Computed values

| formula | space group | system | method | remark | result |
|---|---|---|---|---|---|
| amorphous oxide of Ga and Zn in the atomic ratio 5:1 | - | Ga atom (neighbours O at 1.90, 1.90, 1.97 and 2.09 Å; H at 1.56 Å; nearest metal Ga at 2.92 Å; 1.56 Å from the defect) at interstitial H (charge -1; as H on metal; nearest metals Ga at 1.6 Å, Ga at 2.5 Å, Ga at 2.8 Å, Ga at 3.0 Å and Ga at 3.3 Å) | LAK on r2SCAN geometries | such values missed their lab check; a learned potential made the glass; usually not the lowest form at this charge | quadrupole coupling C_Q of ⁷¹Ga -27.1 MHz; field-gradient asymmetry η 0.66 |
| F_O defect in a-In-Ga-Zn-O with a cation ratio of In:Ga:Zn = 1:2:1 | - | E<sub>F</sub> at the CBM, chemical potentials referenced to ½F<sub>2</sub> and ½O<sub>2</sub> | HSE06 (relaxed in HSE06) | a learned potential made the glass; not checked against measurements; some of its traps are shallow in r2SCAN, and may ionise in a larger cell | standard deviation over sites of the formation energy (charge -1) 0.34 eV |
| CuAl2 | I4/mcm | P migration by the interstitial mechanism | DFT (r2SCAN) | not checked against measurements | migration barrier for diffusion along [001] (without zero-point energy) 0.50 eV; migration barrier for diffusion along [001] (with zero-point energy) 0.48 eV |
| gas-phase dissociative ionization e⁻ + W(O)Me → WO⁺ + CH3 + 2 e⁻ | - | - | B2GP-PLYP-D3(BJ)//ωB97X-D3(BJ) | not checked against measurements | thermochemical threshold energy at 0 K 10.51 eV |